At the vdW-DF2 level, tetragonal V$_{3}$Te$_{2}$ (space group I4/mmm, #139) shows a density of states within about 0.4 eV of the Fermi energy of 0.715 states/eV per atom.

According to PET-OMat-S (machine-learned potential), orthorhombic Ag$_{2}$Cu$_{4}$BiAsSe$_{8}$ (space group Amm2, #38) has a formation energy of -0.13 eV per atom.

At the PET-OMat-S (machine-learned potential) level, Nb4Rh (space group R-3m) shows a formation energy of -0.16 eV per atom.

At the vdW-DF-cx level, the point defect Al$_{\mathrm{Zn}}$ (site 2 of 2) in monoclinic Cd$_{2}$Zn$_{3}$S$_{5}$ (space group C2, #5) (1-in-9 replacement) shows a calculated largest E$_{g}$ near the Fermi energy of 1.668 eV and a calculated gap between the highest occupied and lowest unoccupied levels of 0.000 eV.

According to HISS, the neutral point defect I$_{\mathrm{Br}}$ in a sheet of AcFBrI (periodic cell with 36 atoms) (remark: doubtful) has an electron affinity of 2.69 eV.

At the r²SCAN level, the (010) surface of NbWPd2Si2 (space group P21/m) (5.5 Å film) shows an E$_{vac}$ − E$_{F}$ of 4.55 eV.

At the r²SCAN+rVV10 level, the (010) orthorhombic Ta$_{3}$Nb$_{2}$Fe surface (space group Cmmm, #65) (13.5 Å slab) shows an E$_{vac}$ − E$_{F}$ of 4.74 eV.

According to MACE-MPA-0 (machine-learned potential), rhombohedral NaAg$_{3}$ZrSeS$_{3}$ (space group R3m, #160) has a speed of sound (shear waves, polycrystal) of 1.724 km s⁻¹ and a Debye characteristic temperature from elastic data of 192.4 K.

At the r²SCAN level, a neutral Se interstitial in Y3CuSiSe7 (space group P63) (24-atom cell) shows a maximum host-atom displacement of 0.739 Å.

At the GGA-PBEsol level, the (10$\bar{1}$0) hexagonal Ti$_{5}$Ta surface (space group P$\bar{6}$2m, #189) (17.4 Å slab) shows a density of states within about 0.2 eV of the Fermi energy of 1.438 states/eV per atom.

At the GGA-PBEsol level, the neutral point defect v$_{\mathrm{Cu}}$ in tetragonal PtPd$_{4}$Cu$_{4}$ (space group I4/mmm, #139) (periodic cell with 27 atoms) shows a density of states within about 0.4 eV of the Fermi energy of 1.058 states/eV per atom.

At the BEEF-vdW level, the point defect Sn$_{\mathrm{As}}$ (site 2 of 2) in orthorhombic Ga$_{7}$PAs$_{2}$Sb$_{4}$ (space group Imm2, #44) (1-in-4 replacement) shows a calculated gap between the highest occupied and lowest unoccupied levels of 0.000 eV.

According to MS1, the neutral point defect v$_{\mathrm{Sc}}$ (site 2 of 5) in monoclinic YSc$_{5}$AlN$_{7}$ (space group Cm, #8) (28-site supercell, all Δμ = 0 relative to the elemental phases) (remark: doubtful: it includes the strain energy of another functional's geometry) has a formation enthalpy of 9.60 eV.

According to PBEsol+D3(BJ), the (11$\bar{2}$0) hexagonal Al$_{2}$PAs surface (space group P$\bar{6}$m2, #187) (7.3 Å slab) (remark: doubtful: it includes the strain energy of another functional's geometry) has a γ$_{surf}$ of 1.16 J/m².

According to DFT-LDA, the (100) tetragonal BaAl$_{2}$S$_{4}$ surface (space group I422, #97) (15.3 Å slab) (remark: doubtful: it includes the strain energy of another functional's geometry) has a γ$_{surf}$ of 0.34 J/m².

According to SCAN, GaAl2N2As (space group P1) has a density of states within about 0.4 eV of the Fermi energy of 0.055 states/eV per atom.

According to HSE, monoclinic Cd$_{4}$ZnSeTe$_{4}$ (space group Cm, #8) has a shortest interatomic distance of 2.483 Å.

At the r²SCAN+SOC level, the (001) surface of TlIO4 (space group I41/a) (12.6 Å film) shows a calculated band gap E$_{g}$ of 2.44 eV.

At the rev-vdW-DF2 level, a neutral Nb-on-Hf antisite (site 2 of 2) in Hf5NbN6 (space group R32) (48-atom cell) shows a density of states within about 0.4 eV of the Fermi energy of 0.297 states/eV per atom.

At the HSE level, a free-standing 2D crystal of PdSnSe$_{4}$ shows an electron affinity of 4.96 eV.

At the r²SCAN+SOC level, the (001) surface of Ti3MoPt (space group Cmcm) (8.8 Å film) shows a density of states within about 0.2 eV of the Fermi energy of 0.732 states/eV per atom.

According to r²SCAN+D3(BJ)-ATM, the point defect Y$_{\mathrm{Cd}}$ in chalcopyrite CdGeAs$_{2}$ (space group I$\bar{4}$2d, #122) (1-in-10 replacement) has a ΔE$_{sub}$ of -0.78 eV.

According to r²SCAN, the point defect S$_{\mathrm{N}}$ in rhombohedral La$_{3}$AlN (space group R$\bar{3}$m, #166) (1-in-7 replacement) has a density of states within about 0.4 eV of the Fermi energy of 0.516 states/eV per atom.

At the r²SCAN level, orthorhombic La$_{2}$Pt$_{2}$Si$_{3}$Ge (space group Amm2, #38) shows a density of states within about 0.4 eV of the Fermi energy of 0.331 states/eV per atom and an energy relative to the composition-weighted average of LaPtSi$_{2}$ and LaPtGe$_{2}$ in their Cmcm forms of -23.09 meV per atom.